Calculated properties

SnV16S24 (P-31m) | DFT (r2SCAN) (remark: the magnetic order is undecided) | net magnetic moment μ: 0.09 μ_B/atom